Simulation summary

SevenNet-l3i5 (machine-learned potential) run on Y2C3N6 [C2/m], uniaxial strain ε = +1% along [010] finished: total energy per atom referenced to zero strain = 0.360 meV atom⁻¹, uniaxial normal stress (compression negative) = 0.875 GPa
SevenNet-0 (machine-learned potential) run on Ga7N6Sb [R3m] finished: lowest Γ-point phonon frequency excluding acoustic modes (imaginary reported as negative) = 22.69 cm^-1
MACE-MPA-0 (machine-learned potential) run on Ca4AuO5 [I4/m] finished: lowest Γ-point phonon frequency excluding acoustic modes (imaginary reported as negative) = 93.11 cm^-1
rVV10 run on C8H9NOS [P-1], at 1.5 GPa (remark: doubtful) finished: electron effective mass = 2.85 m0
DFT (r2SCAN) run on Sc2InTe [P6_3/mmc], in the Sc2InSe lattice finished: second-order elastic constant C33 = 152.2 GPa, second-order elastic constant C44 = 77.38 GPa, Poisson's ratio (Voigt–Reuss–Hill average) = 0.321, polycrystalline longitudinal sound velocity = 5.054 km s⁻¹, vt (polycrystal) = 2.594 km s⁻¹, Debye temperature ΘD from the average sound velocity = 305.9 K
PET-MAD-S 1.6 (machine-learned potential) run on Y2Ga2Se [R-3m] (remark: without LO-TO splitting) finished: highest optical phonon frequency at Γ = 262 cm^-1
PBEsol+D3 run on SrAsH [R3m], +1.5% equibiaxial strain in (0001), other strain components zero finished: direction-averaged hole mass mh (harmonic mean) = 0.231 m0, total energy per atom referenced to zero strain = 2.402 meV atom⁻¹, mean in-plane stress σ∥ (positive = tensile) = 1.336 GPa
DFT (r2SCAN) run on PdIn2Br4Cl2 [I4/mmm] finished: atomic volume = 28.7 Å³ per atom
PBEsol+DMFT run on Ni3S [C2/m], +5.4% shear strain between [010] and [100] finished: theoretical band-gap energy = 0.00 eV
DFT (PBEsol) run on TiOsFeAl [F-43m], +2.4% (001) biaxial strain finished: orbital magnetic moment of the most magnetic element = 0.078 μB, total energy per atom referenced to zero strain = 15.30 meV atom⁻¹, mean in-plane stress σ∥ (positive = tensile) = 7.979 GPa
MACE-MPA-0 (machine-learned potential) run on LiSmS2 [Fd-3m] finished: atomic volume = 21.8 Å³ per atom
DFT (LDA) run on Ga5N3As2 [Cm] finished: theoretical band-gap energy = 0.00 eV